Computed values

When LiB$_2$N$_2$ in #12 is calculated with r²SCAN, the cell volume per atom is 9 Å^3/atom.